Computed values

Compound; Symmetry; System; Method; Result
Zr₄NO; I4₁md; -1% uniaxial deformation along [001]; DFT (r2SCAN); "cell length a 7.667 Å; c 6.526 Å; mass per unit volume 6.838 g/cm³; mean nearest-neighbor separation 2.245 Å; d_min(N–first shell) 2.242 Å; longest N–neighbour distance in the first coordination sphere 2.267 Å"
Sr₃Cu₂Fe₂O₅S₂; I4/mmm; (001) biaxial strain, ε = +1%; DFT (r2SCAN); "cell length a 3.952 Å; c 26.21 Å; mass per unit volume 5.238 g/cm³; mean nearest-neighbor separation 2.224 Å; d_min(Cu–first shell) 2.406 Å; longest Cu–neighbour distance in the first coordination sphere 2.406 Å"